DFT results

Task: estimate the transition-state theory on optB88-vdW//r2SCAN+rVV10 (no better than guessing on published processes) result for the initial uptake of tricarbonyl(trimethylenemethane)ruthenium after the inhibitor acetylacetone (enol) (100 Pa; a full layer wherever it stays) on clean ruthenium (0001) versus OH-terminated amorphous SiO2 (4.1 OH/nm²) (10 Pa precursor partial pressure) (remark: r2SCAN+rVV10 missed its lab check on sticking probabilities; first steps on ideal surfaces, not a film's selectivity; one patch of a glass that a learned potential made; the reference surface relaxed to a lower form; the slab has a lower form; this approach missed its lab check on selectivity; uptake on Ru(0001) is rough).
Answer: decadic logarithm of the uptake rate ratio r(Ru(0001))/r(SiO2) at 150 °C -4.6